Calculated properties

Hf2CuAl3 (space group P6_3/mmc) by r2SCAN -> signed spin polarisation of the current (majority +, minority −) -29 %, minimum directional plasma frequency 2.91 eV, largest principal value of the plasma frequency tensor 4.21 eV, resistivity scaling figure of merit ρ_0 × λ 16.9 10⁻¹⁶ Ω m², ρλ along the best axis 11.4 10⁻¹⁶ Ω m², ρ_0λ along the worst transport axis 22.2 10⁻¹⁶ Ω m²
Cu2ReO5 (space group C2/m) by HSE06 -> calculated VBM–CBM gap 1.36 eV
Nb3Fe3Si2 (space group R-3m) by r2SCAN -> enthalpy of formation -0.37 eV/atom
Ni24Ir5 (space group I-43m) by r2SCAN -> V/N 11.3 Å3/atom
Ba6Fe7O16Cl (space group I-42d) by r2SCAN+U+rVV10 -> volumetric mass density 4.45 g cm⁻³, energy relative to competing phases 36 meV per atom
In6AlAs7 (space group R3) by HSE06 -> calculated minimum direct band gap 0.77 eV, calculated band gap with SOC 0.65 eV
Ti3BN (space group C2/m) by r2SCAN -> magnetization M 0.00 μB per atom
YbBe11Se12 (space group P31m) by HSE06 -> enthalpy of formation -0.75 eV/atom
Sb2O5 (space group P2_1/c) by HSE06 -> magnetization M 0.00 μB per atom
Zr3TaC4 (space group C2/m), (31-1) surface by r2SCAN -> electron work function 3.57 eV
Ac3GeS2 (space group I4/mmm) by r2SCAN -> bulk elastic modulus 64 GPa
V2RuB2 (space group Pmmn), (001) slab by RPBE (remark: on (001), next to Ru) -> RPBE energy barrier for dissociative chemisorption of N2(g) 0.75 eV, activation barrier E_a for N2(ads) dissociation calculated with the RPBE functional 1.54 eV, transition-state energy E_TS for dissociative adsorption of N2 with the RPBE functional 0.75 eV, final-state energy E_FS for N2 dissociation (adjacent fragments, RPBE) 0.10 eV